DFT results

HSE06 (partly with r²SCAN force constants) + T-matrix and Boltzmann transport gives a Gd_{Si} center in 4H-SiC (4H polytype, quasi-cubic (k) Si site, charge -1, no free-carrier scattering, 1e20 defects/cm³, averaged over directions) (remark: the same calculation in r2SCAN missed its lab check on dopants that give free carriers; the defect's scattering is probably a little low; from a small supercell, whose images affect the defect strongly) a lattice thermal conductivity at 300 K (with only the defect's force-constant change) of 198 W/(m K). PBEsol (partly with r²SCAN force constants) + T-matrix and Boltzmann transport gives an In_{Al} center in AlN (neutral, 1e20 defects/cm³, averaged over directions) (remark: the same calculation in r2SCAN missed its lab check) a lattice thermal conductivity at 300 K (with only the defect's mass change) of 132 W/(m K) and a lattice thermal conductivity at 300 K (with only the defect's force-constant change) of 233 W/(m K). r²SCAN + T-matrix and Boltzmann transport gives a vacancy on O's site in wurtzite BeO (P63mc) (charge +2, no free-carrier scattering, 1e20 defects/cm³, averaged over directions) (remark: this method missed its lab check on dopants that give free carriers; the defect's scattering is probably a little low; a lower structure may have been missed; this charge state may not be the stable one) a lattice thermal conductivity at 300 K (free paths limited by boundaries to 20 nm) of 39.0 W/(m K), a lattice thermal conductivity at 300 K (free paths limited by boundaries to 100 nm) of 77.7 W/(m K) and a lattice thermal conductivity at 300 K (free paths limited by boundaries to 1000 nm) of 123 W/(m K). r²SCAN + T-matrix and Boltzmann transport gives a Cl_{O} center in corundum (Al₂O₃) (charge +1, no free-carrier scattering, 1e20 defects/cm³) (remark: this method missed its lab check on dopants that give free carriers; the defect's scattering is probably a little low) a lattice thermal conductivity at 300 K (perpendicular to c) of 33.5 W/(m K) and a lattice thermal conductivity at 300 K (along c) of 34.9 W/(m K). PBEsol (partly with r²SCAN force constants) + T-matrix and Boltzmann transport gives interstitial Fe in alpha-Ga2O3 (R-3c) (charge +2, 4 unpaired electrons, no free-carrier scattering, 1e20 defects/cm³, averaged over directions) (remark: the same calculation in r2SCAN missed its lab check on dopants that give free carriers; the defect's scattering is probably a little low; leaves out scattering by the defect's spin or reorientation) a lattice thermal conductivity at 300 K (with only the defect's force-constant change, as if it had no mass) of 11.6 W/(m K). r²SCAN + T-matrix and Boltzmann transport gives a Mg_{In} center in GaInZnO₄ (R3m) (ordered model, charge -1, no free-carrier scattering, 1e20 defects/cm³, averaged over directions) (remark: this method missed its lab check on dopants that give free carriers; the defect's scattering is probably a little low; the real, disordered material conducts heat much less well) a lattice thermal conductivity at 300 K (with only the defect's force-constant change) of 23.4 W/(m K). HSE06 (partly with r²SCAN force constants) + T-matrix and Boltzmann transport predicts that N on O's site in MgO (Fm-3m) (neutral, 1 unpaired electron) (remark: the same calculation in r2SCAN missed its lab check; leaves out scattering by the defect's spin or reorientation; the change in the bonds probably reaches beyond the atoms calculated) has a lattice thermal conductivity at 300 K (1e17 defects/cm³) of 54.8 W/(m K), a lattice thermal conductivity at 300 K (1e18 defects/cm³) of 54.7 W/(m K), a lattice thermal conductivity at 300 K (1e19 defects/cm³) of 53.6 W/(m K), a lattice thermal conductivity at 300 K (1e20 defects/cm³) of 46.0 W/(m K) and a lattice thermal conductivity at 300 K (1e21 defects/cm³) of 26.0 W/(m K). r²SCAN + T-matrix and Boltzmann transport gives F on As's site in zinc-blende GaAs (F-43m) (neutral, F relaxed off the site, like an interstitial beside a vacancy, 1e20 defects/cm³) (remark: this method missed its lab check) a lattice thermal conductivity at 300 K (free paths limited by boundaries to 20 nm) of 4.87 W/(m K), a lattice thermal conductivity at 300 K (free paths limited by boundaries to 100 nm) of 8.40 W/(m K) and a lattice thermal conductivity at 300 K (free paths limited by boundaries to 1000 nm) of 13.4 W/(m K).